Calculated properties

reaction Ir(CH3C(O)CHC(CH2)O)(CO)2* → Ir(CO)2* + CH3C(O)CHC(CH2)O* on Si-terminated IrSi(011) (axes b < a < c)
functional: optB88-vdW//rev-vdW-DF2
remark: this method puts whole depositions too far uphill; a bond is so stretched that an adsorbate may be little more than its pieces
reaction energy for separately adsorbed reactants and products: -1.13 eV

bare TiSi$_{2}$ (C54) (001), reaction C5H13O2Si* → C3H7* + C2H6O2Si* at a full inhibitor layer of trimethoxy(propyl)silane (bound by Si(nPr)(OMe)3 → SiC5H13O2* + CH3O*; 1.3 per nm²), slab cell with a surface area of 1.57 nm²
functional: rev-vdW-DF2//r²SCAN+rVV10
remark: r2SCAN+rVV10 missed its lab check on layers' densities and losses; other bonds change too; the products may lie far above their lowest places; the slab has a lower form
reaction energy before product desorption: 0.97 eV

third transition state in the aqueous cleavage of the Si-Si bond of Si(OH)3-SiH2OH (a cluster model of silicon) by water, 3 further explicit waters, in pure water, associative path; at this point: Si-Si breaks and H transfer
functional: ωB97M-V/SMD//B3LYP-D4
WBI(Si–Si_leaving): 0.34
intrinsic atomic orbital partial charge on the central silicon atom: 1.80 e
IAO charge q(Si) of the leaving atom: 0.28 e

an O vacancy holding one H in amorphous In-Ga oxide (In:Ga = 3:1), Fermi level at the conduction band minimum, against ½O2 and ½H2
functional: r2SCAN
remark: a learned potential made the glass; not checked against measurements; some of its traps are shallow in r2SCAN, and may ionise in a larger cell
site-to-site variation (standard deviation) of ΔH$_{f}$ for the defect with charge -1: 0.46 eV

the reaction Al(C2H5)3* → Al(C2H5)2* + C2H5* on Al-terminated θ-CuAl2(001)
functional: optB88-vdW//rev-vdW-DF2
remark: this method puts whole depositions too far uphill
reaction energy for separately adsorbed reactants and products: -0.10 eV

Mo (Im$\bar{3}$m, no. 229), Bi_Mo at the (112) CTB
functional: PBEsol on r²SCAN geometries
remark: not checked against measurements
E$_{seg}$ at the site nearest the fault plane, negative for binding: -0.391 eV

diffusion of gold atoms along the Σ9 coincidence-site-lattice symmetric tilt boundary (221)[1$\bar{1}$0] in fcc copper
functional: RPBE
remark: the same calculation in r2SCAN missed its lab check
diffusion activation energy along [11$\bar{4}$], including any defect formation: 0.91 eV

gas-phase reaction Ti2Cl8 → 2 TiCl4
functional: PBE0-D3(BJ)
remark: not checked against measurements
enthalpy of dissociation at 298 K: 12.9 kJ/mol
entropy change of the reaction at 298 K and 1 bar: 128 J/(mol K)

the gas-phase dissociative ionization e⁻ + WHF3 → WF3 + H⁺ + 2 e⁻
functional: CCSD(T)//ωB97X-D3(BJ)
remark: not checked against measurements; a ground state's spin is unsure
thermodynamic energy threshold E$_{thr}$ at 0 K: 16.43 eV

pristine monoclinic ZrO$_{2}$($\bar{1}$11), C atom (in C2H6N; bonded to 3 H and N; C-N 1.43 Å) of reacted Zr(NMe2)4 (split into C6H18N3Zr (on O and Zr) and C2H6N (on Zr)), coverage = 0.75/nm2
functional: r²SCAN ΔSCF on r²SCAN+rVV10 geometries
remark: not checked against measurements; other products may be lower
C 1s core-electron binding energy shift (ΔCEBE) from C attached to 3 H and one N in gaseous Zr(N(CH3)2)4: -0.60 eV
C 1s initial-state CLS (vs. C bonded to 3 H and N in gas-phase TDMAZr): 0.74 eV
final-state (screening) part of the C 1s shift (relative to C bonded to 3 H and N in gaseous Zr(NMe2)4): -1.34 eV

*SiHN(C(CH$_{3}$)(NCH$_{3}$))(CH$_{3}$) → *Me-amd + *SiH on NiSi(111) (Ni/Si-term.), Me-amd: N,N'-dimethylacetamidinate
functional: r²SCAN+rVV10//rev-vdW-DF2
remark: not checked against measurements; the surface itself rearranges
reaction energy for separately adsorbed reactants and products: -0.87 eV

amorphous In-Ga-Zn oxide (In:Ga:Zn = 5:1:6), H atom (of a hydroxyl; nearest O at 0.994 and 1.73 Å; its O has In at 2.14 Å (which has 5 O), In at 2.20 Å (6 O), Zn at 2.47 Å (5 O)) at interstitial H (charge +1; as a hydroxyl; nearest metals In at 2.5 Å, In at 2.7 Å, In at 2.7 Å, Zn at 2.8 Å and Zn at 3.0 Å)
functional: LAK on r²SCAN geometries
remark: such values missed their lab check, which had only other elements; a learned potential made the glass
electric quadrupole coupling constant C_Q of the ²H nucleus: 0.205 MHz
asymmetry parameter of the nuclear quadrupole interaction: 0.09

InGaZnO$_{4}$ (P2/m, no. 10), $\mathrm{Se_{O}}$ center, ordered-cation cell, O site, neighbours 1 Ga + 3 In, d$_{avg}$ = 2.15 Å, M = 1 μB (q = +3), M = 0 μB (q = +2), metastable at q = +2
functional: HISS
remark: it has rearranged away from the named sites; one charge is never the lowest (negative U); an unsure charge correction
total mass-weighted distortion ΔQ (+3/+2): 8.82 amu^½ Å
maximum displacement of any atom between the q = +3 and q = +2 geometries: 0.79 Å

Zn-doped, O-deficient anatase TiO$_{2}$ (1 Zn_Ti + 1 V_O in 8 f.u.), stress-free Cm phase, most stable arrangement tested, ideal anatase frame with a ≤ b
functional: PBEsol on r²SCAN+rVV10 geometries
remark: not checked against measurements
average a-axis dynamical effective charge of titanium: 6.35 e
average Z*$_{bb}$(Ti): 5.39 e
Born effective charge along c averaged over all Ti ions: 5.51 e
average a-axis dynamical effective charge of zinc: 2.62 e
average Z*$_{bb}$(Zn): 1.82 e
Born effective charge along c averaged over all Zn ions: 2.88 e

gas-phase dissociative ionization e⁻ + InHMe → InMe + H⁺ + 2 e⁻
functional: CCSD(T)//ωB97X-D3(BJ)
remark: not checked against measurements
thermodynamic energy threshold E$_{thr}$ at 0 K: 14.92 eV

hexagonal La$_{2}$O$_{3}$, $\mathrm{Mn_{La}}$ center, overall spin moment 4 μB when the defect charge is 0, 5 μB when it is -1
functional: HSE06
remark: a lower electronic state was found; the carrier changes its orbital on the way; one vibration describes it poorly; from an extrapolated curve; such barriers missed their lab check, and real ones can be far lower
classical barrier to electron trapping by the defect in charge state 0, from configuration-coordinate curves: 0.06 eV

180° polarization domain wall on the (100) plane of orthorhombic HfO$_{2}$ (space group No. 29, Pca2_1), with the tetragonal pattern reversed and the polar layers in register, strained across the polar axis by +1.5% along a and 0% along b
functional: HSE06 on r²SCAN+rVV10 geometries
remark: not checked against measurements
calculated VBM–CBM gap (of a single domain, on the supercell's k-mesh): 6.11 eV
calculated VBM–CBM gap (with the walls, on the supercell's k-mesh): 5.80 eV
E$_{VBM}$ − E$_{VBM}$(single domain): 0.23 eV
E$_{c}$ − E$_{c}$(single domain): -0.07 eV

amorphous 2:1:3 indium-gallium-zinc oxide, O atom (neighbours Zn at 1.96 Å (which has 4 O), In at 2.06 Å (5 O), In at 2.20 Å (6 O), In at 2.23 Å (4 O); 2.74 Å from the defect) at an O vacancy (charge +1; the missing O was bonded to 2 In and 2 Zn; nearest metals Zn at 2.0 Å, In at 2.0 Å, In at 2.4 Å, Zn at 2.8 Å and In at 3.4 Å)
functional: HSE06 on r²SCAN geometries
remark: not checked against measurements; a learned potential made the glass; it may ionize in a larger cell; this form is never the stable one in HSE06
¹⁷O Fermi contact term: -59.2 MHz
¹⁷O HFC tensor principal value of least magnitude: -48.1 MHz
principal ¹⁷O hyperfine coupling constant of intermediate magnitude: -48.6 MHz
largest-magnitude principal component of the oxygen-17 hyperfine interaction: -80.9 MHz

the gas-phase dissociative electron attachment e⁻ + NbMe2 → NbMe⁻ + CH3
functional: B2GP-PLYP-D3(BJ)//ωB97X-D3(BJ)
remark: not checked against measurements; a ground state's spin is unsure; spin-contaminated
thermodynamic energy threshold E$_{thr}$ at 0 K: 2.23 eV

In-site-doped InP (F-43m) with 6.1×10²⁰ C atoms per cm³ (3.12% of that sublattice), neutral dopant in a periodic supercell, lattice parameters fixed at undoped r2SCAN+rVV10 values, 3m site symmetry
functional: r2SCAN
remark: not checked against measurements; another form is close in energy, and other methods may prefer it
mean linear eigenstrain of the cell: -0.569 %
solute lattice expansion coefficient (linear strain per solute number density): -9.28 Å³
calculated ΔE$_{g}$ from dopant-induced strain only: 0.100 eV

abstraction of one CH$_{3}$CH(CH$_{2}$)CH$_{3}$ ligand from Al(CH$_{3}$CH(CH$_{2}$)CH$_{3}$)3Cl* by Rh(CO)$_{2}$* to yield Al(CH$_{3}$CH(CH$_{2}$)CH$_{3}$)2Cl* and Rh(CH$_{3}$CH(CH$_{2}$)CH$_{3}$)(CO)$_{2}$* on Al/Rh-terminated RhAl(110)
functional: rev-vdW-DF2
r(Al···C) of the scissile bond in the transition structure: 2.34 Å
d(C–Rh) at the transition state for the incipient bond: 2.23 Å
TS imaginary mode frequency with a frozen slab (absolute value): 96 1/cm
net Bader charge of the adsorbate at the transition state: -1.41 e
zero-point energy correction to the forward activation energy: 0.10 eV

Sc- and Nb-codoped o-ZrO$_{2}$ (Pca2₁), Sc at 12.5% and Nb at 12.5% of the cation sublattice, zero stress, one Zr$_{24}$Sc$_{4}$Nb$_{4}$O$_{64}$ SQS supercell, best unconstrained minimum-energy path found for switching 32 f.u.
functional: r²SCAN+rVV10
V‡ per cation site: 33.59 Å³
calculated VBM–CBM gap (at the transition state): 3.62 eV

(2×1)-reconstructed Ge(100) surface with one Ge–OH and one Ge–H per dimer, all Ge–OH on the same side of the row, surface O atom (bonded to Ge, and to Si of the adsorbate; level with the adsorbate-free surface's top heavy atom) beside the adsorbed product of the step O-H* + SiH3(NiPr2) → O-SiH3* + HNiPr2, coverage = 0.78/nm2
functional: PBEsol ΔSCF on r²SCAN+rVV10 geometries
remark: its lab check passed, but had no case like this; the product may have lower forms
E$_{B}$(O 1s) (adsorbate-free surface E$_{vac}$ = 0, calibrated to one experimental line): 535.60 eV

Cl2 adsorbed on hydroxylated rutile SnO2(110), with 4.7 terminal OH and 4.7 bridging OH per nm², coverage 0.78 per nm², intact
functional: rev-vdW-DF2//r²SCAN+rVV10
remark: not checked against measurements; depends on the slab's thickness
binding energy to the surface (negative if bound): -0.37 eV